Simulation summary

At the PBE+D3(BJ) level, Si2CGe [P3m1] (remark: doubtful) shows a near-Fermi-level density of states (DOS, window half-width ≈ 0.4 eV) of 0.120 states/eV per atom.
At the DFT (PBE) level, the neutral point defect C_i in L12 Co3W (32-atom cell) shows a near-Fermi-level density of states (DOS, window half-width ≈ 0.4 eV) of 0.795 states/eV per atom, a spin polarization P close to the Fermi level of -2.81 % and a max. atomic spin moment ms of 0.093 μ_B.
At the LAK level, CuPtTe2 [P4/mmm] shows a near-Fermi-level density of states (DOS, window half-width ≈ 0.4 eV) of 0.496 states/eV per atom.
According to rev-vdW-DF2, the point defect Cl_Te in NbInSe2Te2 [P2/m] (1 in 8) has a near-Fermi-level density of states (DOS, window half-width ≈ 0.4 eV) of 0.416 states/eV per atom.
According to rVV10, the point defect Sb_S (next to 3 Nb) in MoNbS4 [P-6m2] (25% Sb) has a near-Fermi-level density of states (DOS, window half-width ≈ 0.4 eV) of 0.256 states/eV per atom.
According to DFT-LDA, Ag substituting for Ni (site 1 of 4) in Ti4Ni4GeSi3 [Pm] (25% Ag) (remark: doubtful: the average over energy may be far from the value at the Fermi level itself, and can even change the other way) has a near-Fermi-level density of states (DOS, window half-width ≈ 0.4 eV) of 0.545 states/eV per atom.
According to r2SCAN meta-GGA, the neutral point defect Sn_S in a sheet of SnHfS2Se2 (36-atom cell) has a near-Fermi-level density of states (DOS, window half-width ≈ 0.4 eV) of 0.109 states/eV per atom.
At the DFT (PBEsol) level, a neutral Sn-on-Ge antisite (next to 1 Si and 3 Sn) in Sn2GeSi [P3m1] (32-atom cell) shows a near-Fermi-level density of states (DOS, window half-width ≈ 0.4 eV) of 0.160 states/eV per atom.
According to RPBE, Pb2Si3CGe4 [Cm] has a near-Fermi-level density of states (DOS, window half-width ≈ 0.4 eV) of 0.305 states/eV per atom.
According to SCAN, Ti3TaSi3Ge [Pmm2] (under -1.2% of biaxial strain in the (001) plane (on the ordered crystal's own axes)) has a near-Fermi-level density of states (DOS, window half-width ≈ 0.4 eV) of 0.516 states/eV per atom.
According to DFT (PBEsol), Au substituting for Pd in PdNiSi2 [P21/m] (1 in 8) has a near-Fermi-level density of states (DOS, window half-width ≈ 0.4 eV) of 0.336 states/eV per atom.
According to rev-vdW-DF2, a neutral Pt vacancy (next to 2 S, 3 Se and 1 Te) in Pt2SSe2Te [Pm] (24-atom cell) has a near-Fermi-level density of states (DOS, window half-width ≈ 0.4 eV) of 0.342 states/eV per atom.
At the DFT (PBEsol) level, the point defect Se_As in CuPt-ordered Ga2AsSb (1 in 7) shows a near-Fermi-level density of states (DOS, window half-width ≈ 0.4 eV) of 0.120 states/eV per atom.
At the DFT (PBEsol) level, the point defect Pb_Mg in Mg2Au3 [P-3m1] (8.33% Pb) shows a near-Fermi-level density of states (DOS, window half-width ≈ 0.4 eV) of 0.329 states/eV per atom.
According to DFT (PBEsol), NiTi3Si4 [Pm] has a near-Fermi-level density of states (DOS, window half-width ≈ 0.4 eV) of 0.519 states/eV per atom.
According to DFT (PBE), a neutral B vacancy in Fe2Co21B6 [Fm-3m] (29-atom cell) has a near-Fermi-level density of states (DOS, window half-width ≈ 0.4 eV) of 1.103 states/eV per atom, a spin polarization P close to the Fermi level of -58.56 %, a total spin magnetic moment of the cell of 32.28 μ_B and a max. atomic spin moment ms of 2.858 μ_B.
At the TPSS level, HgCaGeSb2 [P-6m2] shows a near-Fermi-level density of states (DOS, window half-width ≈ 0.4 eV) of 0.521 states/eV per atom.
At the GFN1-xTB (tight binding) level, NbMoSSe3 [P3m1] (remark: doubtful: it relaxed to a cell whose proportions differ from the given one's by over 8%) shows a near-Fermi-level density of states (DOS, window half-width ≈ 0.4 eV) of 0.514 states/eV per atom.
At the vdW-DF-cx level, In substituting for Ge in GeSiCSn [P63mc] (1 in 8) shows a near-Fermi-level density of states (DOS, window half-width ≈ 0.4 eV) of 0.119 states/eV per atom.
According to DFT (PBE), Co2SiGe [P4/mmm] has a near-Fermi-level density of states (DOS, window half-width ≈ 0.4 eV) of 0.638 states/eV per atom, a spin polarization P close to the Fermi level of -35.21 % and a max. atomic spin moment ms of 0.640 μ_B.
At the DFT (PBEsol) level, CoFeSi4 [C2/m] shows a near-Fermi-level density of states (DOS, window half-width ≈ 0.4 eV) of 0.575 states/eV per atom.
According to DFT (PBE), SnCuAu2 [P4mm] has a near-Fermi-level density of states (DOS, window half-width ≈ 0.4 eV) of 0.281 states/eV per atom.
According to DFT (PBE), NbMoSe4 [P-6m2] has a near-Fermi-level density of states (DOS, window half-width ≈ 0.4 eV) of 0.398 states/eV per atom.
At the PBE+D3(BJ) level, VMoW2S8 [Pmm2] shows a near-Fermi-level density of states (DOS, window half-width ≈ 0.4 eV) of 0.243 states/eV per atom.
According to DFT-LDA, MoTiBa2O6 [P4/mmm] has a near-Fermi-level density of states (DOS, window half-width ≈ 0.4 eV) of 0.247 states/eV per atom.
According to DFT (PBEsol), the neutral point defect V_Ac in AcBa3 [P6_3/mmc] (24-atom cell) has a near-Fermi-level density of states (DOS, window half-width ≈ 0.4 eV) of 1.690 states/eV per atom.
At the r2SCAN meta-GGA level, the point defect N_O (next to 2 W) in WRuO5 [Amm2] (under +0.75% of biaxial strain in the (100) plane (on the ordered crystal's own axes), 20% N) shows a near-Fermi-level density of states (DOS, window half-width ≈ 0.4 eV) of 0.387 states/eV per atom.
According to r2SCAN+D3(BJ), the point defect O_N in AcN [P6_3mc] (1 in 24) (remark: doubtful) has a near-Fermi-level density of states (DOS, window half-width ≈ 0.4 eV) of 0.052 states/eV per atom.
According to DFT-LDA, TiMoS4 [P-6m2] (remark: doubtful) has a near-Fermi-level density of states (DOS, window half-width ≈ 0.4 eV) of 0.239 states/eV per atom.
According to optB88-vdW, IrSi2 [Fm-3m] has a near-Fermi-level density of states (DOS, window half-width ≈ 0.4 eV) of 0.386 states/eV per atom.
According to DFT (PBE), Sn substituting for Li (site 1 of 2) in Li3Mg3Ag2 [Amm2] (1 in 12) has a near-Fermi-level density of states (DOS, window half-width ≈ 0.4 eV) of 0.351 states/eV per atom.
According to DFT (PBEsol), TiNbBa2O6 [P4/mmm] has a near-Fermi-level density of states (DOS, window half-width ≈ 0.4 eV) of 0.209 states/eV per atom.